Simulation summary

With r2SCAN+rVV10, we obtain for TiSi2 (010) (Fddd) deposited on orthorhombic Mg2PN3 (100) (remark: this method failed a lab check: work of separation) a work of separation of 1.21 J/m².

Calculations on P63/mmc Co(0001) on R-3m PtCoO2(0001) with r2SCAN+rVV10 yield a work of separation of 5.75 J/m², a shortest distance across of 2.39 Å and a contact potential of -0.0839 eV.

With r2SCAN+rVV10, we obtain for Os (0001)/ζ-Fe2N-structured W2C (101) a work of separation of 4.68 J/m², a work of adhesion (at most twice the metal's surface energy) of 4.68 J/m², a contact angle of 73.4 degrees and a spacing of 2.07 Å.

With r2SCAN+rVV10, we obtain for monoclinic Pd5B2 (100) deposited on tetragonal SnO2 (100), coincidence cell 2 (remark: this method failed a lab check: work of separation) a work of separation of 2.68 J/m².